DFT results

formula  symmetry  system  method  remark  result  experiment
BaAl2ZrO6  P4/mmm  -  SevenNet-l3i5 (machine-learned potential)  -  lowest optical phonon frequency at Γ (imaginary shown as negative) -218.8 cm⁻¹  -
Al5As2Sb3  I-4m2  +1.5% biaxial strain in the (001) plane  GGA-PBEsol  -  lowest optical phonon frequency at Γ (imaginary shown as negative) 53.85 cm⁻¹  -
cubic perovskite KNiF3  Pm-3m  -  r²SCAN  not the ground state  lowest optical phonon frequency at Γ (imaginary shown as negative) 139.6 cm⁻¹  -
Mn2SeTe  P3m1  -  PET-OMat-S (machine-learned potential)  not the ground state  lowest optical phonon frequency at Γ (imaginary shown as negative) 41.60 cm⁻¹  -
ZrMo3Fe3Ge6  Cmm2  -  PET-OMat-S (machine-learned potential)  not the ground state  lowest optical phonon frequency at Γ (imaginary shown as negative) 85.11 cm⁻¹  -
NaLiIn2Se4  C2221  -  GGA-PBEsol  -  lowest optical phonon frequency at Γ (imaginary shown as negative) 14.61 cm⁻¹  -
Ti2IrPtSi4  Pm  -  PET-MAD-S 1.6 (machine-learned potential)  -  lowest optical phonon frequency at Γ (imaginary shown as negative) 40.44 cm⁻¹  -
4H-SiC  -  +0.5% biaxial strain in the (10-10) plane  GGA-PBEsol  -  lowest optical phonon frequency at Γ (imaginary shown as negative) 188.0 cm⁻¹; average high-frequency dielectric constant 7.232  unstrained SiC (4H, P63mc): electronic permittivity = 6.78 (along c)